Relaxed structures from a DFT study of Sn on Si's site at the C core of the basal 90° Shockley partial in SiC (P63mc)

They can include metastable forms and reference structures, such as a clean host or a free molecule. Learned potentials proposed many of the starting structures, and made any amorphous part.

The defect in the dipole's cell (C448Si447Sn, charge -1, net moment 1 μB), relaxed in r2SCAN:
896
Lattice="19.5304 -20.1947 -1.4829 17.7455 20.1947 1.5496 0 0 12.3107" pbc="T T T"
C 19.093 -17.971 -0.004
Si 20.893 -17.346 0.006
C 20.978 -15.45 0.02
C 15.685 -15.427 0
Si 17.459 -14.803 0.012
Si 22.772 -14.824 0.029
C 17.498 -12.91 0.025
C 22.812 -12.918 0.042
Si 15.736 -12.279 0.02
Si 21.04 -12.286 0.037
C 10.431 -10.415 0.022
C 15.738 -10.401 0.03
C 21.053 -10.391 0.046
Si 13.966 -9.783 0.027
Si 19.273 -9.762 0.041
C 8.652 -7.948 0.016
C 13.949 -7.909 0.035
Si 10.431 -7.365 0.026
Si 15.704 -7.264 0.043
C 10.434 -5.527 0.032
C 31.811 -5.319 0.037
Si 6.966 -4.813 0.001
Si 12.164 -4.833 0.044
Si 28.181 -4.575 0.039
C 7.072 -2.895 -0.015
C 33.729 -2.814 0.014
C 28.17 -2.602 0.005
Si 10.377 -2.414 0.048
Si 5.345 -2.252 -0.026
Si 31.963 -2.152 -0.009
Si 26.386 -12.306 0.055
C 26.398 -10.389 0.058
Si 24.619 -9.744 0.056
C 19.255 -7.867 0.05
C 24.617 -7.828 0.065
C 29.973 -7.824 0.055
Si 21.026 -7.231 0.059
Si 26.401 -7.176 0.068
C 15.661 -5.385 0.054
C 20.977 -5.341 0.074
C 26.386 -5.255 0.08
Si 17.406 -4.733 0.064
Si 22.744 -4.693 0.086
C 12.135 -2.959 0.054
C 17.306 -2.843 0.077
C 22.631 -2.8 0.113
Si 15.516 -2.226 0.071
Si 20.805 -2.188 0.098
Si 26.228 -2.075 0.129
C 10.295 -0.563 0.07
C 15.324 -0.34 0.075
C 20.591 -0.305 0.113
Si 13.521 0.274 0.081
Si 18.786 0.319 0.091
Si 24.05 0.37 0.184
C 25.844 -0.22 0.295
C 29.617 -0.196 1.31
Si 31.405 0.385 1.438
Si 18.238 -17.335 1.535
C 18.324 -15.443 1.549
Si 14.831 -14.778 1.54
C 7.786 -5.48 1.549
C 4.435 -2.884 1.51
C 30.996 -2.76 1.542
Si 2.709 -2.216 1.5
Si 34.664 -2.188 1.547
Si 29.208 -2.051 1.506
C 2.897 -0.319 1.476
C 34.868 -0.294 1.511
Si 4.726 0.291 1.462
Si 36.67 0.331 1.533
C 4.93 2.189 1.488
C 31.581 2.273 1.51
Si 6.77 2.804 1.504
Si 33.355 2.88 1.53
Si 28.164 3.022 1.529
C 6.81 4.708 1.526
C 28.178 4.869 1.544
Si 8.625 5.306 1.546
Si 29.947 5.451 1.545
C 8.634 7.235 1.548
Si 10.43 10.439 1.545
C 15.8 12.306 1.539
Si 17.585 12.928 1.541
Si 12.242 12.973 1.534
C 17.644 14.821 1.528
C 22.929 14.785 1.544
Si 19.436 15.45 1.531
Si 14.097 15.482 1.518
C 19.55 17.346 1.515
Si 17.806 17.993 1.505
C 23.649 -15.466 1.567
Si 20.107 -14.813 1.56
C 14.856 -12.897 1.556
C 20.15 -12.914 1.572
C 25.483 -12.931 1.591
Si 13.091 -12.272 1.553
Si 18.382 -12.285 1.567
Si 23.709 -12.289 1.584
C 13.09 -10.408 1.564
C 18.39 -10.397 1.576
C 23.724 -10.385 1.592
Si 11.316 -9.805 1.564
Si 16.616 -9.769 1.572
Si 21.942 -9.753 1.588
Si 27.292 -9.745 1.599
C 11.307 -7.945 1.571
C 16.595 -7.882 1.581
C 21.931 -7.85 1.597
C 27.297 -7.816 1.604
Si 7.77 -7.338 1.551
Si 13.063 -7.303 1.576
Si 18.357 -7.246 1.59
Si 23.709 -7.209 1.605
Si 29.08 -7.171 1.593
C 13.037 -5.436 1.586
C 18.307 -5.361 1.603
C 23.671 -5.31 1.621
C 29.093 -5.236 1.581
Si 9.564 -4.927 1.563
Si 14.77 -4.76 1.595
Si 20.063 -4.716 1.615
Si 30.924 -4.661 1.572
Si 25.449 -4.645 1.628
C 9.596 -3.116 1.565
C 14.689 -2.873 1.605
C 19.951 -2.824 1.633
Si 7.931 -2.409 1.615
Si 12.911 -2.271 1.6
Si 18.144 -2.205 1.623
C 12.704 -0.385 1.613
C 17.95 -0.321 1.628
Si 10.892 0.202 1.592
Si 16.137 0.299 1.626
C 10.529 2.107 1.577
C 15.941 2.195 1.607
C 21.252 2.229 1.627
C 26.429 2.391 1.635
Si 12.32 2.774 1.595
Si 17.7 2.832 1.611
Si 22.987 2.877 1.635
C 12.245 4.679 1.574
C 17.615 4.723 1.594
C 22.922 4.762 1.605
Si 14.024 5.328 1.582
Si 19.378 5.363 1.597
Si 24.663 5.433 1.595
C 13.994 7.238 1.567
C 19.34 7.256 1.581
C 24.644 7.303 1.579
C 29.954 7.319 1.561
Si 12.206 7.864 1.563
Si 17.557 7.875 1.575
Si 22.87 7.897 1.581
Si 28.18 7.924 1.563
C 12.207 9.779 1.551
C 17.55 9.768 1.56
C 22.859 9.769 1.569
Si 15.775 10.402 1.554
Si 21.093 10.401 1.563
Si 26.399 10.385 1.57
C 21.108 12.29 1.55
Si 22.883 12.901 1.554
C 25.357 -2.745 1.664
Si 23.494 -2.157 1.658
C 23.226 -0.279 1.708
Si 21.425 0.337 1.661
Si 26.625 0.546 1.878
C 8.421 -0.64 2.018
C 9.855 -0.601 2.844
Si 28.83 0.549 2.812
C 5.485 -0.355 3.02
C 32.231 -0.265 2.991
Si 2.039 0.319 3.014
Si 34.028 0.347 3.044
C 7.61 2.143 3.049
C 2.225 2.212 3.027
C 29.006 2.395 3.047
Si 4.042 2.828 3.031
C 16.888 17.36 3.045
C 19.093 -17.973 3.076
Si 20.891 -17.347 3.087
C 20.977 -15.452 3.099
C 15.686 -15.427 3.078
Si 17.46 -14.804 3.089
Si 22.77 -14.825 3.109
C 17.499 -12.911 3.103
C 22.812 -12.918 3.12
Si 15.736 -12.278 3.098
Si 21.04 -12.287 3.114
Si 26.385 -12.309 3.134
C 10.43 -10.414 3.1
C 15.738 -10.401 3.108
C 21.053 -10.391 3.123
C 26.399 -10.391 3.136
Si 13.965 -9.781 3.106
Si 19.274 -9.762 3.119
Si 24.619 -9.745 3.134
C 8.652 -7.944 3.092
C 13.948 -7.906 3.115
C 19.255 -7.867 3.128
C 24.618 -7.829 3.142
C 29.973 -7.826 3.132
Si 10.424 -7.344 3.11
Si 15.703 -7.264 3.121
Si 21.026 -7.231 3.137
Si 26.401 -7.177 3.145
C 10.418 -5.494 3.119
C 15.659 -5.387 3.132
C 31.812 -5.319 3.114
Si 6.935 -4.846 3.094
Si 12.154 -4.816 3.121
Si 17.403 -4.732 3.143
Si 28.181 -4.576 3.117
C 6.992 -2.985 3.099
C 12.111 -2.946 3.127
C 33.731 -2.814 3.09
C 28.171 -2.602 3.083
Si 10.358 -2.394 3.088
Si 5.309 -2.256 3.052
Si 31.964 -2.152 3.068
Si 7.271 0.263 3.106
C 13.229 2.142 3.142
C 34.199 2.237 3.068
Si 9.495 2.691 3.087
Si 15.003 2.797 3.145
Si 30.764 2.943 3.055
C 9.506 4.63 3.087
C 14.928 4.695 3.124
C 20.276 4.736 3.14
C 25.546 4.833 3.135
C 30.81 4.815 3.08
Si 11.308 5.278 3.108
Si 16.702 5.342 3.13
Si 5.921 5.35 3.063
Si 22.03 5.382 3.14
Si 27.3 5.468 3.093
C 11.306 7.212 3.098
C 16.668 7.244 3.114
C 21.997 7.269 3.122
C 27.295 7.328 3.101
Si 9.529 7.865 3.09
Si 14.88 7.86 3.109
Si 20.219 7.883 3.117
Si 25.521 7.916 3.114
C 9.537 9.79 3.084
C 14.88 9.765 3.095
C 20.209 9.768 3.103
C 25.513 9.776 3.11
Si 13.104 10.412 3.088
Si 18.438 10.4 3.097
Si 23.74 10.391 3.106
C 13.126 12.326 3.075
C 18.459 12.296 3.083
C 23.743 12.265 3.096
Si 14.919 12.941 3.075
Si 20.237 12.918 3.086
C 14.974 14.838 3.06
C 20.291 14.805 3.074
Si 22.074 15.423 3.079
Si 16.776 15.462 3.062
C 20.976 -5.341 3.152
C 26.386 -5.255 3.157
Si 22.743 -4.693 3.164
C 17.299 -2.843 3.157
C 22.631 -2.8 3.191
Si 15.5 -2.227 3.156
Si 20.804 -2.188 3.177
Si 26.229 -2.075 3.207
C 15.297 -0.344 3.157
C 20.589 -0.305 3.194
Si 13.442 0.236 3.199
Si 18.781 0.318 3.173
C 18.608 2.211 3.154
C 23.868 2.261 3.181
Si 20.357 2.849 3.161
Si 25.569 2.972 3.171
Si 24.051 0.37 3.262
C 25.845 -0.22 3.373
C 29.619 -0.196 4.387
Si 31.407 0.385 4.515
Si 18.239 -17.335 4.615
C 18.324 -15.444 4.628
Si 14.831 -14.778 4.618
Si 20.107 -14.814 4.639
C 14.856 -12.896 4.633
Si 13.091 -12.272 4.63
Si 18.382 -12.285 4.644
C 13.089 -10.408 4.641
Si 11.315 -9.802 4.639
Si 16.616 -9.768 4.65
C 11.306 -7.942 4.645
Si 7.777 -7.337 4.63
C 7.791 -5.481 4.627
Si 9.545 -4.857 4.648
Si 30.924 -4.661 4.649
C 4.412 -2.878 4.593
C 30.997 -2.76 4.619
Si 7.849 -2.3 4.62
Si 2.688 -2.217 4.583
Si 34.663 -2.188 4.626
Si 29.208 -2.052 4.584
C 7.95 -0.409 4.615
C 2.855 -0.32 4.564
C 34.866 -0.294 4.591
Si 4.651 0.295 4.566
Si 36.666 0.33 4.616
C 4.894 2.189 4.582
C 31.582 2.273 4.587
Si 6.73 2.799 4.596
Si 33.356 2.88 4.608
Si 28.165 3.021 4.606
C 6.797 4.7 4.608
C 28.178 4.869 4.621
Si 8.613 5.285 4.63
Si 29.947 5.451 4.623
C 8.63 7.221 4.628
C 13.979 7.216 4.645
C 29.954 7.319 4.639
Si 12.197 7.852 4.637
Si 28.18 7.924 4.641
C 12.204 9.771 4.627
C 17.55 9.765 4.637
C 22.859 9.77 4.647
Si 10.429 10.436 4.622
Si 15.775 10.401 4.63
Si 21.09 10.397 4.641
Si 26.4 10.388 4.647
C 15.799 12.305 4.616
C 21.101 12.283 4.629
Si 17.584 12.928 4.618
Si 22.874 12.89 4.633
Si 12.242 12.972 4.611
C 17.641 14.821 4.605
C 22.908 14.762 4.624
Si 19.432 15.449 4.608
Si 14.097 15.482 4.595
C 19.543 17.346 4.59
Si 17.8 17.992 4.581
C 17.98 19.889 4.559
C 23.644 -15.464 4.651
C 20.15 -12.914 4.65
C 25.482 -12.933 4.671
Si 23.708 -12.29 4.663
C 18.39 -10.397 4.654
C 23.724 -10.385 4.67
Si 21.942 -9.754 4.665
Si 27.292 -9.745 4.677
C 16.595 -7.881 4.659
C 21.931 -7.851 4.675
C 27.298 -7.817 4.681
Si 13.059 -7.295 4.653
Si 18.357 -7.246 4.668
Si 23.709 -7.209 4.683
Si 29.081 -7.171 4.67
C 13.028 -5.426 4.664
C 18.306 -5.361 4.681
C 23.671 -5.31 4.698
C 29.093 -5.236 4.658
Si 14.765 -4.759 4.672
Si 20.062 -4.715 4.692
Si 25.449 -4.645 4.706
C 9.556 -2.99 4.659
C 14.671 -2.886 4.685
C 19.948 -2.824 4.711
C 25.358 -2.746 4.741
Si 12.88 -2.252 4.679
Si 18.138 -2.205 4.699
Si 23.494 -2.157 4.735
C 12.617 -0.446 4.685
C 17.936 -0.321 4.709
Si 9.806 0.128 4.674
Si 16.111 0.293 4.702
Si 21.428 0.338 4.737
C 10.328 2.024 4.651
C 15.935 2.19 4.682
C 21.253 2.229 4.704
C 26.43 2.391 4.713
Si 12.219 2.657 4.664
Si 17.695 2.828 4.686
Si 22.988 2.877 4.712
C 12.194 4.612 4.65
C 17.612 4.719 4.67
C 22.922 4.762 4.682
Si 13.992 5.292 4.656
Si 19.376 5.361 4.674
Si 24.664 5.433 4.672
C 19.338 7.255 4.658
C 24.644 7.303 4.656
Si 17.555 7.872 4.651
Si 22.87 7.897 4.658
C 23.228 -0.279 4.785
Si 26.625 0.546 4.955
Si 28.83 0.549 5.889
C 6.987 -2.976 6.134
Si 5.295 -2.257 6.136
Si 31.964 -2.152 6.147
C 5.435 -0.354 6.122
C 32.231 -0.265 6.07
Si 2.03 0.319 6.112
Si 7.215 0.252 6.085
Si 34.028 0.347 6.124
C 7.586 2.138 6.15
C 2.217 2.212 6.115
C 34.199 2.237 6.147
C 29.006 2.395 6.124
Si 4.029 2.832 6.126
Si 30.764 2.943 6.132
Si 5.917 5.348 6.148
C 14.973 14.837 6.138
Si 16.775 15.461 6.141
C 16.887 17.36 6.124
C 19.092 -17.972 6.158
Si 20.89 -17.346 6.173
C 20.976 -15.451 6.18
C 15.686 -15.427 6.155
Si 17.46 -14.803 6.167
Si 22.769 -14.824 6.192
C 17.498 -12.91 6.18
C 22.811 -12.918 6.2
Si 15.736 -12.278 6.175
Si 21.039 -12.286 6.193
Si 26.385 -12.307 6.213
C 10.43 -10.416 6.175
C 15.738 -10.401 6.185
C 21.052 -10.391 6.201
C 26.399 -10.39 6.214
Si 13.965 -9.78 6.181
Si 19.273 -9.762 6.196
Si 24.619 -9.745 6.211
C 8.653 -7.949 6.169
C 13.948 -7.906 6.188
C 19.256 -7.867 6.206
C 24.618 -7.828 6.22
C 29.973 -7.825 6.209
Si 10.422 -7.339 6.177
Si 15.703 -7.263 6.198
Si 21.026 -7.231 6.215
Si 26.401 -7.176 6.223
C 10.411 -5.486 6.183
C 15.657 -5.386 6.21
C 20.977 -5.341 6.229
C 26.387 -5.255 6.235
C 31.812 -5.319 6.191
Si 6.932 -4.842 6.151
Si 12.143 -4.806 6.202
Si 17.401 -4.731 6.219
Si 22.744 -4.693 6.241
Si 28.181 -4.576 6.194
C 12.081 -2.928 6.222
C 17.293 -2.841 6.233
C 33.731 -2.814 6.169
C 28.171 -2.602 6.16
Si 15.49 -2.224 6.219
C 15.259 -0.343 6.24
Si 13.371 0.231 6.204
Si 18.784 0.319 6.244
C 13.211 2.136 6.204
C 18.61 2.212 6.227
Si 9.475 2.676 6.198
Si 14.993 2.791 6.207
Si 20.358 2.85 6.236
Si 25.57 2.972 6.249
C 9.5 4.62 6.184
C 14.922 4.691 6.198
C 20.277 4.736 6.216
C 25.546 4.833 6.212
C 30.81 4.815 6.158
Si 11.302 5.271 6.184
Si 16.698 5.34 6.202
Si 22.03 5.382 6.217
Si 27.3 5.468 6.17
C 11.304 7.207 6.175
C 16.666 7.242 6.19
C 21.997 7.268 6.199
C 27.295 7.327 6.178
Si 9.527 7.861 6.167
Si 14.877 7.858 6.18
Si 20.219 7.882 6.194
Si 25.521 7.916 6.191
C 9.536 9.788 6.161
C 14.88 9.763 6.168
C 20.208 9.766 6.181
C 25.514 9.776 6.187
Si 13.103 10.41 6.162
Si 18.437 10.399 6.173
Si 23.741 10.392 6.184
C 13.126 12.324 6.151
C 18.456 12.296 6.16
C 23.746 12.265 6.174
Si 14.919 12.94 6.151
Si 20.233 12.917 6.164
C 20.283 14.804 6.152
Si 22.064 15.422 6.157
C 22.631 -2.8 6.268
Si 10.315 -2.365 6.251
Si 20.804 -2.188 6.252
Si 26.229 -2.075 6.284
C 20.591 -0.305 6.269
Si 24.052 0.37 6.339
C 23.869 2.261 6.258
C 9.756 -0.566 6.544
C 25.846 -0.22 6.45
C 8.233 -0.557 7.352
C 29.618 -0.196 7.464
Si 7.877 -2.386 7.647
Si 31.406 0.385 7.593
C 17.974 19.888 7.647
Si 18.236 -17.333 7.694
C 23.648 -15.464 7.734
C 18.322 -15.442 7.706
Si 14.831 -14.778 7.695
Si 20.105 -14.811 7.717
C 14.856 -12.896 7.711
C 20.149 -12.913 7.728
C 25.482 -12.93 7.75
Si 13.091 -12.272 7.708
Si 18.382 -12.284 7.722
Si 23.708 -12.288 7.742
C 13.089 -10.408 7.717
C 18.39 -10.397 7.732
C 23.724 -10.384 7.747
Si 11.315 -9.803 7.713
Si 16.615 -9.768 7.727
Si 21.942 -9.753 7.743
C 11.305 -7.942 7.714
C 16.595 -7.882 7.736
Si 7.771 -7.346 7.704
Si 13.06 -7.299 7.725
Si 18.357 -7.246 7.744
Si 29.081 -7.17 7.747
C 7.783 -5.495 7.694
C 13.03 -5.432 7.734
C 29.094 -5.235 7.736
Si 9.548 -4.909 7.734
Si 14.763 -4.756 7.746
Si 30.924 -4.661 7.727
C 4.415 -2.882 7.676
C 30.997 -2.76 7.697
Si 2.692 -2.217 7.669
Si 34.662 -2.188 7.706
Si 29.208 -2.052 7.661
C 2.868 -0.319 7.661
C 34.866 -0.294 7.673
Si 4.67 0.299 7.666
Si 36.666 0.331 7.701
C 10.492 2.088 7.749
C 4.898 2.193 7.671
C 15.938 2.195 7.748
C 31.582 2.273 7.665
Si 6.736 2.802 7.68
Si 12.294 2.753 7.738
Si 33.355 2.88 7.685
Si 28.165 3.021 7.684
C 6.799 4.702 7.692
C 12.23 4.663 7.728
C 17.614 4.722 7.745
C 28.178 4.869 7.699
Si 8.616 5.292 7.714
Si 14.014 5.319 7.732
Si 19.377 5.362 7.749
Si 24.664 5.433 7.749
Si 29.947 5.451 7.7
C 8.631 7.225 7.708
C 13.989 7.232 7.723
C 19.339 7.256 7.734
C 24.644 7.303 7.733
C 29.954 7.319 7.716
Si 12.201 7.856 7.712
Si 17.556 7.873 7.726
Si 22.87 7.896 7.735
Si 28.18 7.923 7.718
C 12.205 9.774 7.702
C 17.55 9.766 7.713
C 22.858 9.768 7.723
Si 10.43 10.437 7.698
Si 15.775 10.401 7.705
Si 21.089 10.396 7.718
Si 26.401 10.385 7.724
C 15.798 12.305 7.692
C 21.1 12.282 7.705
Si 17.582 12.927 7.696
Si 22.873 12.89 7.709
Si 12.242 12.972 7.688
C 17.639 14.82 7.684
C 22.905 14.764 7.699
Si 19.429 15.449 7.689
Si 14.098 15.482 7.673
C 19.537 17.346 7.677
Si 17.796 17.992 7.665
Si 27.292 -9.743 7.754
C 21.931 -7.85 7.753
C 27.297 -7.815 7.759
Si 23.709 -7.208 7.761
C 18.307 -5.36 7.756
C 23.671 -5.31 7.776
Si 20.062 -4.715 7.769
Si 25.449 -4.645 7.783
C 9.56 -3.083 7.771
C 14.669 -2.867 7.76
C 19.95 -2.824 7.786
C 25.358 -2.745 7.819
Si 12.881 -2.267 7.76
Si 18.141 -2.204 7.771
Si 23.495 -2.156 7.812
C 12.575 -0.389 7.808
C 17.944 -0.32 7.777
Si 16.125 0.299 7.756
Si 21.428 0.338 7.813
C 21.253 2.229 7.781
C 26.43 2.391 7.791
Si 17.699 2.831 7.757
Si 22.988 2.877 7.789
C 22.922 4.762 7.76
C 23.228 -0.279 7.862
Si 10.697 0.179 7.905
Si 26.625 0.546 8.033
Si 7.499 0.22 8.967
Si 28.83 0.549 8.967
C 5.621 -0.359 9.141
C 32.229 -0.265 9.148
C 19.09 -17.97 9.234
Si 20.889 -17.343 9.247
C 15.685 -15.426 9.233
Si 17.459 -14.802 9.245
C 8.651 -7.948 9.248
Si 6.937 -4.859 9.223
C 7.004 -2.997 9.191
C 33.73 -2.814 9.248
C 28.171 -2.602 9.238
Si 5.334 -2.257 9.198
Si 31.963 -2.152 9.225
Si 2.046 0.321 9.198
Si 34.025 0.347 9.202
C 7.68 2.119 9.184
C 2.226 2.215 9.199
C 34.197 2.237 9.225
C 29.006 2.395 9.202
Si 4.044 2.831 9.212
Si 30.764 2.943 9.21
C 30.81 4.815 9.235
Si 5.921 5.35 9.228
Si 27.3 5.468 9.248
Si 9.53 7.87 9.244
C 9.538 9.794 9.238
C 14.882 9.769 9.246
Si 13.105 10.414 9.239
C 13.126 12.327 9.229
C 18.456 12.296 9.237
Si 14.919 12.941 9.229
Si 20.233 12.916 9.241
C 14.973 14.837 9.216
C 20.284 14.803 9.231
Si 22.065 15.419 9.236
Si 16.775 15.462 9.22
C 16.886 17.36 9.207
C 20.975 -15.448 9.257
Si 22.769 -14.821 9.267
C 17.498 -12.91 9.258
C 22.81 -12.916 9.277
Si 15.736 -12.278 9.253
Si 21.039 -12.285 9.27
Si 26.387 -12.304 9.289
C 10.43 -10.415 9.252
C 15.738 -10.401 9.263
C 21.052 -10.39 9.279
C 26.399 -10.388 9.292
Si 13.965 -9.782 9.258
Si 19.273 -9.761 9.274
Si 24.619 -9.743 9.289
C 13.948 -7.907 9.264
C 19.255 -7.866 9.283
C 24.618 -7.827 9.298
C 29.973 -7.823 9.287
Si 10.428 -7.359 9.257
Si 15.703 -7.263 9.274
Si 21.026 -7.231 9.292
Si 26.401 -7.175 9.301
C 10.427 -5.517 9.264
C 15.659 -5.383 9.284
C 20.977 -5.341 9.306
C 26.386 -5.255 9.312
C 31.812 -5.318 9.269
Si 12.16 -4.832 9.278
Si 17.405 -4.732 9.295
Si 22.744 -4.693 9.319
Si 28.181 -4.575 9.272
C 12.126 -2.959 9.298
C 17.301 -2.841 9.308
C 22.632 -2.8 9.345
Si 10.372 -2.429 9.315
Si 15.507 -2.225 9.295
Si 20.805 -2.188 9.329
C 15.305 -0.34 9.299
C 20.592 -0.305 9.345
Si 13.492 0.273 9.29
Si 18.786 0.32 9.318
C 13.26 2.169 9.279
C 18.609 2.213 9.303
C 23.868 2.261 9.336
Si 9.555 2.699 9.264
Si 15.028 2.814 9.285
Si 20.358 2.85 9.313
Si 25.569 2.972 9.327
C 9.526 4.636 9.259
C 14.94 4.709 9.275
C 20.277 4.737 9.293
C 25.545 4.833 9.29
Si 11.322 5.296 9.262
Si 16.711 5.35 9.28
Si 22.031 5.382 9.294
C 11.31 7.223 9.254
C 16.673 7.25 9.268
C 21.997 7.269 9.276
C 27.295 7.327 9.255
Si 14.885 7.868 9.258
Si 20.219 7.882 9.271
Si 25.521 7.916 9.269
C 20.208 9.766 9.258
C 25.513 9.775 9.264
Si 18.437 10.4 9.251
Si 23.74 10.388 9.261
C 23.742 12.259 9.25
Si 26.229 -2.075 9.362
Si 24.052 0.37 9.417
C 9.983 -0.604 9.543
C 25.845 -0.22 9.528
C 8.493 -0.636 10.198
C 29.617 -0.196 10.542
C 4.445 -2.879 10.746
Si 7.949 -2.402 10.666
Si 2.719 -2.214 10.74
Si 29.207 -2.051 10.739
C 2.939 -0.318 10.718
C 34.865 -0.294 10.749
Si 4.799 0.286 10.721
Si 31.405 0.385 10.671
C 4.952 2.184 10.741
C 31.581 2.273 10.743
Si 6.799 2.78 10.741
Si 17.802 17.993 10.746
C 17.984 19.889 10.73
Si 18.235 -17.333 10.77
C 23.652 -15.466 10.8
C 18.322 -15.442 10.783
Si 14.831 -14.778 10.773
Si 20.104 -14.811 10.794
C 14.857 -12.897 10.789
C 20.148 -12.912 10.806
C 25.485 -12.933 10.822
Si 13.092 -12.274 10.786
Si 18.381 -12.284 10.8
Si 23.71 -12.29 10.817
C 13.091 -10.41 10.795
C 18.39 -10.396 10.809
C 23.725 -10.385 10.825
Si 11.317 -9.809 10.793
Si 16.615 -9.768 10.804
Si 21.942 -9.753 10.821
Si 27.292 -9.742 10.832
C 11.31 -7.953 10.796
C 16.594 -7.881 10.813
C 21.931 -7.85 10.83
C 27.297 -7.814 10.837
Si 7.771 -7.342 10.786
Si 13.064 -7.307 10.806
Si 18.357 -7.246 10.822
Si 23.709 -7.208 10.838
Si 29.081 -7.17 10.826
C 7.789 -5.485 10.777
C 13.04 -5.44 10.815
C 18.307 -5.36 10.834
C 29.093 -5.235 10.814
Si 9.566 -4.933 10.807
Si 14.772 -4.761 10.825
Si 20.063 -4.716 10.846
Si 30.924 -4.661 10.805
C 9.603 -3.116 10.828
C 14.694 -2.872 10.837
C 30.996 -2.76 10.775
Si 12.92 -2.273 10.833
Si 18.145 -2.205 10.85
Si 34.662 -2.188 10.783
C 12.726 -0.379 10.844
Si 16.142 0.304 10.841
Si 36.665 0.332 10.775
C 10.546 2.102 10.811
C 15.949 2.199 10.831
Si 12.333 2.782 10.816
Si 17.707 2.835 10.839
Si 33.354 2.881 10.763
Si 28.164 3.021 10.761
C 6.82 4.695 10.756
C 12.251 4.685 10.805
C 17.618 4.725 10.824
C 22.922 4.762 10.838
C 28.178 4.869 10.777
Si 8.632 5.305 10.786
Si 14.03 5.334 10.81
Si 19.381 5.364 10.828
Si 24.663 5.433 10.827
Si 29.947 5.451 10.778
C 8.635 7.234 10.783
C 13.997 7.242 10.8
C 19.341 7.258 10.813
C 24.644 7.303 10.811
C 29.954 7.319 10.794
Si 12.209 7.869 10.79
Si 17.559 7.877 10.806
Si 22.869 7.896 10.813
Si 28.18 7.923 10.795
C 12.208 9.782 10.78
C 17.551 9.769 10.792
C 22.858 9.768 10.802
Si 10.431 10.441 10.776
Si 15.776 10.404 10.785
Si 21.089 10.396 10.796
Si 26.399 10.384 10.803
C 15.799 12.307 10.771
C 21.1 12.281 10.783
Si 17.584 12.928 10.774
Si 22.873 12.886 10.786
Si 12.242 12.973 10.766
C 17.642 14.821 10.763
C 22.909 14.758 10.776
Si 19.433 15.449 10.768
Si 14.097 15.482 10.752
C 19.544 17.345 10.759
C 23.671 -5.31 10.854
Si 25.449 -4.645 10.861
C 19.951 -2.824 10.864
C 25.357 -2.745 10.897
Si 23.494 -2.156 10.89
C 17.95 -0.32 10.855
C 23.227 -0.279 10.94
Si 10.915 0.199 10.877
Si 21.427 0.338 10.892
C 21.251 2.229 10.859
C 26.429 2.391 10.869
Si 22.987 2.877 10.867
Si 26.624 0.546 11.111
Si 28.829 0.549 12.045
C 32.228 -0.264 12.225
Si 2.063 0.319 12.249
C 5.597 -0.394 12.265
Sn 7.911 0.132 12.253
Si 34.024 0.348 12.278
C 2.232 2.214 12.262
C 34.196 2.238 12.302
C 7.761 2.276 12.291
C 29.005 2.395 12.28
Si 4.052 2.828 12.268
Si 9.609 2.764 12.336
Si 30.764 2.943 12.288
C 9.558 4.679 12.328
C 30.81 4.815 12.313
Si 5.927 5.345 12.294
Si 11.34 5.321 12.341
Si 27.3 5.468 12.326
C 11.319 7.238 12.331
C 16.674 7.251 12.346
C 27.296 7.328 12.333
Si 9.534 7.874 12.322
Si 14.887 7.871 12.339
Si 25.521 7.916 12.347
C 9.538 9.796 12.316
C 14.883 9.771 12.326
C 20.209 9.768 12.338
C 25.513 9.775 12.343
Si 13.105 10.415 12.32
Si 18.438 10.401 12.33
Si 23.74 10.39 12.34
C 13.126 12.328 12.308
C 18.459 12.297 12.316
C 23.743 12.263 12.329
Si 14.92 12.941 12.308
Si 20.237 12.918 12.319
C 14.974 14.838 12.294
C 20.293 14.806 12.308
Si 22.077 15.425 12.31
Si 16.776 15.462 12.298
C 16.886 17.359 12.283
C 13.265 2.171 12.366
C 18.609 2.213 12.385
C 23.868 2.261 12.414
Si 15.032 2.816 12.371
Si 20.358 2.85 12.393
Si 25.569 2.972 12.405
C 14.943 4.711 12.355
C 20.277 4.737 12.373
C 25.545 4.833 12.368
Si 16.713 5.351 12.36
Si 22.03 5.382 12.373
C 21.997 7.269 12.355
Si 20.22 7.883 12.351
C 17.993 19.89 13.792
